Simulation summary

Compound  System  Method  Remark  Result
COOH on the mixed aluminum/rhodium-terminated RhAl (110) surface  -  rev-vdW-DF2  this method missed its lab check  formation energy taking H$_2$O(g), CH$_4$(g) and H$_2$(g) as reference states 1.06 eV
N vacancy near the interface of a Si$_3$N$_4$ layer on the polar faces of GaN  interface 1, GaN (0001) (Ga face)/amorphous Si$_3$N$_4$, d = 5.1 Å into the Si$_3$N$_4$, site bonded to 3 Si atoms, Fermi level at the VBM of GaN, against N$_2$ molecules  HSE  one site in one model; includes a wider rearrangement of the stack; not checked against measurements  defect formation energy in charge state +1 -2.98 eV; defect formation energy in charge state 0 -0.52 eV; defect formation energy in charge state -1 2.34 eV